Al(CH₃)F* → Al(CH₃)* + F* on the Al-terminated Ni₂Al₃(101̄1) surface
functional: RPBE//rev-vdW-DF2
remark: this method puts whole depositions too far uphill
reaction energy (each species adsorbed separately): -0.35 eV

reaction Zr(CH3)2(Cp)* → Zr(CH3)2* + (Cp)* on Al-terminated D023-ZrAl3(110)
functional: optB88-vdW//rev-vdW-DF2
remark: this method puts whole depositions too far uphill
reaction energy (each species adsorbed separately): 0.66 eV

surface reaction SiH₄_ad → SiH₃_ad + H_ad on Si-terminated NbSi₂(101̄2) in the presence of 16.9 coadsorbed Nb per nm², 1.53 nm² cell
functional: optB88-vdW//rev-vdW-DF2
remark: not checked against measurements; the surface itself rearranges; the layer rearranges into a lower form than its reference; an adsorbed state may be short-lived; it may split as it lands; the layer is metastable
reaction energy (each species adsorbed separately): -0.71 eV

monolayer MoSe2, etch step F2(g) → 2 F (together on 1 Se) (F2 breaking its F-F bond), 1.51 nm² cell
functional: HSE06-D3(BJ)//r2SCAN+rVV10
remark: not checked against measurements
reaction energy (from the separated reactants to the product): -1.93 eV

reaction Ni(EtCp)2* + H* → Ni(EtCp)* + EtCpH* on Ni(111), EtCpH: 1-ethylcyclopentadiene
functional: RPBE//rev-vdW-DF2
remark: this method puts whole depositions too far uphill
reaction energy (each species adsorbed separately): -0.79 eV

bare tetragonal SrTiO3(001), SrO-ended, etch step PF3(g) → F (on 3 Sr and 1 Ti) + PF2 (on 1 O and 2 Sr), with the surface's Ti-O, Sr-O and Sr-O parted (PF3 breaking its P-F bond), 1.21 nm² cell
functional: RPBE//r2SCAN+rVV10
remark: not checked against measurements
reaction energy (from the separated reactants to the product): -2.54 eV

the reaction C2H6* → 2 CH3* on Ir(100)
functional: RPBE//rev-vdW-DF2
remark: not checked against measurements
reaction energy (each species adsorbed separately): 0.22 eV

reaction Ru(dmbd)(CO)* → Ru(dmbd)* + CO* on Al/Ru-terminated RuAl(110), dmbd: 2,3-dimethylbutadiene
functional: RPBE//rev-vdW-DF2
remark: this method puts whole depositions too far uphill
reaction energy (each species adsorbed separately): -0.44 eV

hydrogen-free silicon oxycarbide glass with 9 atomic percent carbon (simulated as Si₄₂C₁₀O₆₄), reaction Si-O + CH3OH → Si-OCH3 + H-O of one molecule with one Si-O bond, at one 1.67 Å bond picked for a low transition state, with the attacked Si bonded to 4 O, and the leaving O to 2 Si at an angle of 158° to the bond
functional: r2SCAN+rVV10
remark: this method missed its lab check on reaction energies; the glass is a bond-switching model
reaction energy (from the free gas and the empty glass, negative if favourable): -1.32 eV

elementary step Si₂H₆* → SiH₃SiH₂* + H* on I-covered Mo(321) with 6.3 preadsorbed I atoms per nm², 1.11 nm² cell
functional: r2SCAN+rVV10//rev-vdW-DF2
remark: not checked against measurements; the layer rearranges into a higher form than its reference, and a lower one may exist; an adsorbate has partly split; an adsorbed state may be short-lived; it may split as it lands
reaction energy (each species adsorbed separately): -0.95 eV

Ge(111), with one H on each top Ge atom, etch step (*Ge)GeCl3 → *GeCl + GeCl2(g) (GeCl2 leaving), 1.25 nm² cell
functional: r2SCAN+rVV10
remark: this method missed its lab check on desorption
reaction energy (to the separated products): 1.13 eV
desorption energy of the gaseous product: 0.53 eV

otherwise bare InN(101̄0), reaction Ga(CH3)2* → GaCH3* + CH3* (decomposition of an adsorbed fragment; the group's CH3 moves to a surface In atom that is three or more bonds from its site, and its Ga atom bonds to a surface N atom that is two bonds from its site) at two bonded surface atoms (In-H and N-Ga(CH3)2), 1.61 nm² cell
functional: RPBE//r2SCAN+rVV10
remark: not checked against measurements
reaction energy: -0.14 eV
reaction energy (to the product, at the best site found): -0.59 eV

Si(100)(2×1)-F, one F atop each dimer atom, etch step (*Si)2(*SiF)SiF + F(g) → (*Si)2SiF2 + *SiF• (F• breaking the Si-Si dimer bond), 1.18 nm² cell
functional: r2SCAN+rVV10
remark: not checked against measurements
reaction energy (from the separated reactants to the product): -4.07 eV

vitreous SnO₂, reaction Sn-O + HCl → Sn-Cl + H-O of one molecule with one Sn-O bond, lowest found in a search over such bonds
functional: r2SCAN on r2SCAN+rVV10 geometries
remark: the same calculation in r2SCAN+rVV10 missed its lab check on reaction energies; a learned potential made the glass; the search is unsure in glasses with a metal; the attacked bond doesn't fully break
reaction energy (from the free gas and the empty glass, negative if favourable): -0.12 eV

CH₃N(CH₂)CH₂* → CH₃N(CH)CH₂* + H* on the Al-terminated NiAl(100) surface
functional: RPBE//rev-vdW-DF2
remark: not checked against measurements
reaction energy (each species adsorbed separately): 0.03 eV

bond scission of adsorbed SiCl₂SiCl₃ that gives SiCl₃* and SiCl₂* on the Si-terminated (110) surface of Mo₅Si₃
functional: rev-vdW-DF2
remark: not checked against measurements
reaction energy (each species adsorbed separately): -0.55 eV

reaction CuH* + H* → Cu* + H2* on Al/Cu-terminated θ-CuAl2(101)
functional: r2SCAN+rVV10//rev-vdW-DF2
remark: this method puts whole depositions too far uphill
reaction energy (each species adsorbed separately): 0.56 eV

elementary step *SiBrCl → *SiBr + *Cl on tetragonal-phase MoSi₂(110) with mixed Mo/Si termination
functional: r2SCAN+rVV10//rev-vdW-DF2
remark: not checked against measurements
reaction energy (each species adsorbed separately): -0.15 eV

dissociation of adsorbed Si₃H₈ into adsorbed SiH₃SiH₂SiH₂ and adsorbed H on Ni-terminated δ-Ni₂Si(100), axes ordered b < a < c, at a PF₃ precoverage of 2.9 nm⁻², 1.05 nm² cell
functional: rev-vdW-DF2
remark: not checked against measurements; the layer rearranges into a higher form than its reference, and a lower one may exist; an adsorbate has partly split; it may split as it lands
reaction energy (each species adsorbed separately): -0.31 eV

reaction H₂O* → OH* + H* on Ru(101̄5) precovered with 1.2 DMPD per nm², 1.69 nm² cell, dmpd: 2,4-dimethylpentadienyl
functional: r2SCAN+rVV10//rev-vdW-DF2
remark: not checked against measurements
reaction energy (each species adsorbed separately): -0.82 eV

dissociation of adsorbed Si₃H₈ into SiH₃SiH₂SiH₂* and H* on the Co/Si-terminated (100) surface of CoSi at a Cp precoverage of 1.9 nm⁻², 1.56 nm² cell
functional: r2SCAN+rVV10//rev-vdW-DF2
remark: not checked against measurements; an adsorbate has partly split; an adsorbed state may be short-lived; it may split as it lands; the slab's lower magnetic state isn't used
reaction energy (each species adsorbed separately): -0.58 eV

bond-breaking step that turns adsorbed CHCNH₂ into adsorbed CHCNH plus hydrogen adatom on Co/Si-terminated CoSi₂(110)
functional: rev-vdW-DF2
remark: not checked against measurements
reaction energy (each species adsorbed separately): 0.45 eV

bare (110) surface of GaAs, etch step (*AsCl)(*Cl)GaCl2 → the surface without it + GaCl3(g) (GaCl3 leaving; once the site has reacted with 3 Cl2), 1.35 nm² cell
functional: r2SCAN+rVV10
remark: not checked against measurements
reaction energy (to the separated products): 1.10 eV

clean AlN(11-20), reaction Sc (adatom) + Al (top layer) → Sc (top layer) + Al (adatom) (an adatom's exchange into the top layer), 1.07 nm² cell
functional: r2SCAN+rVV10
remark: not checked against measurements
reaction energy: -1.24 eV